DFT results

We ran r²SCAN on the point defect Pb_Zr in rhombohedral TaZr₃Y₃N₈ [R-3m, no. 166] (on 1 of 12 sublattice sites) and found that its substitution energy is 6.82 eV. When the (100) monoclinic AuAsTe surface [C2/m, no. 12] (17.7 Å thin film) is calculated with MS0, the workfunction is 4.66 eV. When tetragonal Ga₃FeSc₄ [P4/mmm, no. 123] is calculated with vdW-DF2, the electronic density of states near the Fermi level (within about 0.4 eV) is 0.507 states/eV per atom. When In3Sn [P4/mmm] is calculated with r²SCAN, the unit-cell parameter a is 4.762 Å and the c is 4.689 Å. When the point defect Ga_Zn in tetragonal ZnCu₃ [I4/mmm, no. 139] (on 1 of 9 sublattice sites) is calculated with r²SCAN, the unit-cell parameter a is 3.633 Å, the c is 7.238 Å, the avg. dopant–NN distance (12 neighbors) is 2.569 Å and the relative change in mean atomic volume is 0.225 %. When Ti3Cu2In3 [P-62m] is calculated with HISS, the net spin moment is 0.32 μB/atom. We ran r²SCAN+SOC on triclinic AlIn₄P₂Sb₃ [P1, no. 1] and found that its theoretical largest gap near EF is 0.226 eV and its theoretical highest occupied to lowest unoccupied eigenvalue gap is 0.226 eV. We ran r²SCAN+rVV10 on the (10-10) hexagonal NiPtY surface [P-62m, no. 189] (5.9 Å thin film) (remark: doubtful: it includes the strain energy of another functional's geometry) and found that its E_surf is 1.96 J/m2. When the (010) orthorhombic ordered In₀.₆Ga₀.₄P surface [Imm2, no. 44] (10.1 Å thin film) is calculated with HSE06, the theoretical electronic band gap is 1.76 eV. We ran r²SCAN+rVV10 on Sb substituting for As (site 1 of 2) in Sc8GeAs5 [I-4] (1 in 10) and found that its substitution energy is 1.07 eV. When monoclinic Zn₇Cu₂La₃ [C2/m, no. 12] is calculated with HSE06, the electronic density of states near the Fermi level (within about 0.4 eV) is 0.515 states/eV per atom. When the neutral point defect v_H (site 1 of 4) in monoclinic ZnN₂H₄Te [P2₁, no. 4] (32-atom cell, μi = μi(pure element)) is calculated with PBEsol, the formation energy is 1.68 eV.